{"formula": "(2×1) reconstruction of clean Si(001)", "case": "band of the P-H stretch of PH2 bonded to Si (2 modes per cell) at the reacting site after the step PH3(g) → PH2* + H* (at the two atoms of one dimer (bare Si and bare C)), A_cell = 2.4 nm²", "xc": "r2SCAN+rVV10", "remark": "the product may have lower forms", "mean bond length ⟨r⟩ of the stretching bonds [Å]": 1.423, "Cartesian interatomic force constant along the bond [eV/Å²]": 19.5}
{"formula": "amorphous SiO2 with a surface OH density of 4.1 nm⁻²", "case": "band of the antisymmetric C-H stretch of CH3 bonded to Si (4 modes per cell) at the reacting site after the step O-H* + O-SiMe2(NMe2)* → (O)2SiMe2* + HNMe2 (earlier: SiMe2(NMe2)2 binds at O-H and loses NMe2 as HNMe2), A_cell = 1.5 nm²", "xc": "r2SCAN+rVV10", "remark": "one small patch, and a learned potential made the glass; the product may have lower forms", "mean bond length ⟨r⟩ of the stretching bonds [Å]": 1.093, "Cartesian interatomic force constant along the bond [eV/Å²]": 30.4}
{"formula": "β-Si3N4(0001) with 6.0 NH2/nm² and 6.0 NH/nm²", "case": "band of the Si-N stretch of NH2 bonded to Si (mixed with the motion of the slab's own bonds; 3 modes per cell) at the reacting site after the step N-H* + MoF6 → N-MoF5* + HF, A_cell = 1.5 nm²", "xc": "PBEsol", "remark": "the product may have lower forms", "mean bond length ⟨r⟩ of the stretching bonds [Å]": 1.722}